formula  system  method  remark  result
Zn at the Σ5 (310)[001] symmetric tilt grain boundary in fcc Al  0.99 solute atoms per nm²  r2SCAN  this method missed its lab check  segregation energy from its most stable site in bulk Al (negative if bound) (most stable site) -0.19 eV
polar orthorhombic (Pca21) HfO2 with Sn on 6.25% of the cation sites  (111) film at +2% biaxial strain, one quasi-random Hf30Sn2O64 cell, uniform polarization reversal with oxygen crossing the cation planes, through Pbcm  r2SCAN+rVV10  this method missed its lab check; real films switch at far lower fields  intrinsic coercive field from the path's steepest slope (forward) 17.3 MV/cm; intrinsic coercive field from the path's steepest slope (backward) 17.8 MV/cm
Al(CH3)2 on θ-CuAl2(101), Al/Cu termination  -  RPBE//rev-vdW-DF2  the same calculation in rev-vdW-DF2 missed its lab check  formation energy (against Al(s), CH4(g) and H2(g)) 1.06 eV
H2O2/HF oxidation of the Ge-H bond in the SiGe cluster model GeH(SiH3)2-H, in water  1 mol dm⁻³ preassociated etchant, 3 further water molecules treated explicitly, oxidation in one elementary step  LC-ωPBE-D3(BJ)/SMD//B3LYP-D4  this method missed its lab check; B3LYP-D4 and ωB97M-V disagree, so the saddle may be misplaced; ωB97M-V's barriers for Ge and SiGe are far above those from measured etch rates  Gibbs energy barrier at 25 °C (largest rise from the reactants or any minimum reached first) 167.3 kJ/mol; log10 of the Eyring rate per bond in s⁻¹ (25 °C, 1 mol/L of preassociated etchant) -16.5
baddeleyite-type HfO2  In-Ti pair (In_Hf–Ti_Hf), charge 0, spin 1/2, about C1 symmetry, nucleus: Ti with 7 O at 1.89 to 2.27 Å, part of the defect, 2.05 Å from the atom with the most spin  HSE06  transition-metal guests' couplings missed their lab check; a lower, rearranged state exists; much of the isotropic part may be the PAW potential's error; the orbital term is left out, and may be large  principal ⁴⁷Ti hyperfine value (smallest in size) 3.02 MHz; principal ⁴⁷Ti hyperfine value (middle in size) 3.68 MHz; principal ⁴⁷Ti hyperfine value (largest in size) 3.87 MHz; core-polarization part of the isotropic ⁴⁷Ti hyperfine coupling -1.83 MHz
zb-AlN:Li,Hf with Li on 4.17% and Hf on 8.33% of cation sites  zero pressure, one Al42Hf4Li2N48 SQS  r2SCAN+rVV10  the same calculation in HSE06 missed its lab check  theoretical band gap (counting any defect levels) 1.92 eV
bond scission in TiI4* yielding TiI3* + I* on Al-terminated Al3Ti(110) after adsorption of an additional 17.1 Al atoms nm⁻²  A = 1.4 nm²  r2SCAN+rVV10//rev-vdW-DF2  the same calculation in rev-vdW-DF2 missed its lab check on clean surfaces' barriers; an adsorbed state may be short-lived; it may split as it lands; the saddle has no imaginary mode on a rigid slab  activation barrier from the adsorbed reactant 0.05 eV
GaP(110) (clean surface)  reaction Zn (adatom) + Ga (top layer) → Zn (top layer) + Ga (adatom) (incorporation of an adatom), simulation cell of area 1.25 nm²  r2SCAN+rVV10  -  change in the cell's outward dipole (with Zn in the top layer, and the Ga atom that it displaced as an adatom nearby, from the slab with Zn as an adatom) 0.04 e Å